Calculated properties

crystal	space group	case	theory	remark	result
PdRu3Si4	Amm2, no. 38	-	DFT (LDA)	-	electronic density of states near the Fermi level (within about 0.2 eV) 0.473 states/eV per atom
CuZr	Pm-3m	+3% biaxial strain in the (111) plane	DFT (LDA)	-	electronic density of states near the Fermi level (within about 0.2 eV) 1.358 states/eV per atom; mean Fermi velocity ⟨vF⟩ 3.021 10⁵ m/s; energy difference ΔE with respect to the unstrained lattice 17.20 meV/atom
VRu2NiSi4	Pm, no. 6	using the HfRu2NiSi4 cell parameters	DFT-PBEsol	doubtful: the average over energy may be far from the value at the Fermi level itself, and can even change the other way	electronic density of states near the Fermi level (within about 0.2 eV) 0.600 states/eV per atom
NbZrC2	P4/mmm	-	rev-vdW-DF2	-	electronic density of states near the Fermi level (within about 0.2 eV) 0.318 states/eV per atom
AgCu2Sn	F-43m, no. 216	using the AgCu2Ga cell parameters	r²SCAN+rVV10	-	electronic density of states near the Fermi level (within about 0.2 eV) 0.185 states/eV per atom; mean Fermi velocity ⟨vF⟩ 14.01 10⁵ m/s
B1 LaS	-	-	DFT (LDA)	-	electronic density of states near the Fermi level (within about 0.2 eV) 0.543 states/eV per atom; mean Fermi velocity ⟨vF⟩ 7.231 10⁵ m/s; polycrystalline shear modulus in the Voigt-Reuss-Hill approximation 44.61 GPa; aggregate Young's modulus Y (VRH) 115.9 GPa; C11 236.3 GPa; C12 25.71 GPa
MoReSe4	-	sheet	MS2	-	electronic density of states near the Fermi level (within about 0.2 eV) 0.460 states/eV per atom
NbSn2S6	P-3m1	-	rev-vdW-DF2	-	electronic density of states near the Fermi level (within about 0.2 eV) 0.276 states/eV per atom